non-crystalline SiOₓ of composition x = 1.75 (Si₄₀O₇₀ cell), one H2O molecule, lowest-energy site in one cell, centered 2.84 Å from the nearest atom of the pristine glass, shortest contact H–O 2.13 Å by PBE0-D3(BJ) on r2SCAN+rVV10 geometries (remark: not checked against measurements; the glass is a bond-switching model) → energy of solution from the gas phase (negative if energetically favourable) -0.42 eV
Sn-doped antipolar orthorhombic Pbca HfO₂ with 12.5% of the cation sites occupied by Sn, zero pressure, one Hf₂₈Sn₄O₆₄ SQS by r2SCAN (remark: not checked against measurements) → minimum pseudocubic lattice parameter 5.006 Å, intermediate-length cell edge in the pseudocubic setting 5.062 Å, length of the longest pseudocubic cell edge 5.224 Å
germanium-doped ZrO₂ in the polar Pca2_1 phase, Ge on 6.25% of cation sites, Zr₃₀Ge₂O₆₄ SQS (one configuration), (001) film strained biaxially by +1%, collective polarization reversal, anions crossing the cation planes, Pbcm-mediated by r2SCAN (remark: not checked against measurements) → transition-state energy for polarization switching, relative to the initial polar state 191.5 meV per formula unit, energy of the switched state relative to the initial state, with the dopant sites unchanged 0.2 meV per formula unit, Ps = ΔP/2 along the c axis 81.3 μC/cm2
clean (110) surface of tungsten, reaction thiophene → C4H4S* (with its ring open), 1.13 nm² periodic slab model by RPBE//r2SCAN+rVV10 (remark: r2SCAN+rVV10 missed its lab check on barriers; the saddle may be that of another motion) → reaction barrier from the adsorbed state 0.08 eV, ETS − E(separated reactants) -1.24 eV
monoclinic HfO2(010) between Pt(111) electrodes, O atom (bonded to 3 Hf at 2.04 to 2.08 Å; 3.8 Å into the monoclinic HfO2(010) from the electrode's outer plane) in a stack by LAK ΔSCF on r2SCAN geometries (remark: atoms' shifts narrowly missed their lab check; one small model of the interface; the oxide's binding energies are probably too high) → BE(O 1s) from the Fermi level after calibration against a single measured line 529.87 eV
gas-phase dissociative ionization e⁻ + SiH(NEt2) → Si(NEt2)⁺ + H + 2 e⁻ by ωB97M-V//ωB97X-D3(BJ) (remark: not checked against measurements) → thermodynamic threshold energy at 0 K 9.16 eV
clean (110) surface of molybdenum, trimethylgallium adsorbed on a full inhibitor layer of butanethiol (bound by BuSH → C4H9S* + ½ H2; 5.9 per nm²), less one molecule per cell,, cell footprint 1.54 nm², gas pressure set to 10 Pa by transition-state theory on rev-vdW-DF2//r2SCAN+rVV10 (remark: not checked against measurements; with estimated vibrations) → log10(θ) at adsorption-desorption equilibrium for the intact molecule, 250 °C, reactions ignored -9.4
a-InGaZnO₄ (cooling rate 3 K/ps), In atom (neighbours O at 2.10, 2.12, 2.14, 2.16, 2.20 and 2.49 Å; nearest metal Ga at 3.34 Å; 2.63 Å from the defect) at interstitial H (charge +1; as a hydroxyl; nearest metals Zn at 2.4 Å, Zn at 2.5 Å, In at 2.6 Å, In at 2.8 Å and Ga at 3.3 Å) by HSE06 on r2SCAN geometries (remark: such values missed their lab check, which had only other elements; a learned potential made the glass) → ¹¹⁵In quadrupolar coupling constant C_Q 272 MHz, EFG asymmetry parameter η 0.41
amorphous In-Ga-Zn oxide (In:Ga:Zn = 4:1:1), O atom (bonded to 3 In; 2.92 Å from the defect) at interstitial H (charge -1; as H on metal; nearest metals Zn at 1.7 Å, In at 2.1 Å, Ga at 2.2 Å, In at 3.2 Å and In at 3.7 Å) by r2SCAN (remark: such values missed their lab check; a learned potential made the glass; usually not the lowest form at this charge; includes a lasting rearrangement of the glass) → NQCC C_Q for ¹⁷O 3.29 MHz, EFG asymmetry parameter η 0.59
Σ3 (110) twist grain boundary in diamond-cubic C by r2SCAN (remark: from thin grains and few k-points, so it can be tenths of an eV off) → computed energy gap Eg 4.35 eV
perovskite SrTiO₃ with 1 Ti replaced by Zr in a supercell of 4 formula units, biaxially strained (001) film, ε = +2%, space group P1 by r2SCAN+rVV10 (remark: not checked against measurements; for one orientation of the dopants) → ECoN(Zr) 5.9, maximum zirconium offset with respect to its site in the ideal structure 0.08 Å, average length of the bonds to titanium 1.942 Å, shortest Ti bond length 1.861 Å, ECoN(Ti) 5.3, maximum titanium offset with respect to its site in the ideal structure 0.21 Å
gas-phase dissociation Si(allyl)H3⁺ → SiH3 + allyl⁺ by ωB97M-V//ωB97X-D3(BJ) (remark: not checked against measurements) → ΔE_diss(0 K) 2.33 eV
ion-pair production in the gas phase (e + Ga(OAc)₂ → Ga(OAc)⁺ + OAc⁻ + e) by PBE0-D3(BJ)//ωB97X-D3(BJ) (remark: not checked against measurements) → thermodynamic threshold energy at 0 K 8.03 eV
V_O near the Si₄O₅N₂/Si(001) interface, 4.7 Å into the amorphous Si4O5N2 from interface 1, total charge 0, reaction: among the atoms of Si-Si + a free H atom, a step that forms Si-H by HISS (remark: one path at one site in one model; a more direct path may be much lower; a doubtful saddle; no saddle lies above both ends; not checked against measurements) → energy of the transition state relative to the neutral site alone and a free H atom 0.06 eV
reaction NiCl* + H* → Ni* + HCl* on Ni/Si-terminated NiSi(111) by optB88-vdW//rev-vdW-DF2 (remark: the same calculation in rev-vdW-DF2 missed its lab check) → activation barrier with respect to the separately adsorbed reactants 2.21 eV
non-crystalline In–Ga–Zn oxide with [In]:[Ga]:[Zn] = 3:1:2, Ga atom (neighbours O at 1.85, 1.86 and 1.90 Å; nearest metal In at 3.03 Å; 1.81 Å from the defect) with the most spin in its sphere at an O vacancy (charge +1; the missing O was bonded to 2 In, 1 Ga and 1 Zn; nearest metals Ga at 1.8 Å, In at 2.2 Å, In at 2.6 Å, Zn at 2.7 Å and Ga at 3.7 Å) by HSE06 on r2SCAN geometries (remark: not checked against measurements; a learned potential made the glass; it may ionize in a larger cell; this method's Ga and In couplings were 30 to 70% too small in two measured radicals; the isotropic part lacks core polarization; this form is never the stable one in HSE06) → a_iso for ⁶⁹Ga 2676 MHz, ⁶⁹Ga principal HFCC (smallest in magnitude) 2603 MHz, ⁶⁹Ga hyperfine tensor eigenvalue of second-largest magnitude 2605 MHz, principal value of A(⁶⁹Ga) with the largest magnitude 2821 MHz